Simulation summary

Task: estimate the PBE result for MoSeTe (P-6m2, no. 187).
Answer: electron effective mass m* 0.71 m₀

Task: estimate the r²SCAN result for BaMgS2O7 (Ama2, no. 40) (remark: doubtful).
Answer: electron effective mass m* 0.71 m₀